Computed values

| Crystal | Space group | Method | Magnetic moment [μB per atom] |
|---|---|---|---|
| BaRhSn3 | #107 | r2SCAN meta-GGA | 0.00 |